{"compound": "SnSiSeTe in SnS-type monolayer form, Si and Te up, Sn and Se down", "system": "fixed-cell uniform switching path, s the path length in the coordinates of every atom", "method": "r²SCAN+rVV10", "remark": "not checked against measurements", "polar displacement of the metals along the armchair axis at s = 0.07 Å [Å]": 0.36, "polar displacement of the metals along the armchair axis at s = 0.18 Å [Å]": 0.29, "polar displacement of the metals along the armchair axis at s = 0.25 Å [Å]": 0.24, "polar displacement of the metals along the armchair axis at s = 0.35 Å [Å]": 0.16, "polar displacement of the metals along the armchair axis at s = 0.43 Å [Å]": 0.09, "polar displacement of the metals along the armchair axis at s = 0.53 Å [Å]": 0.00}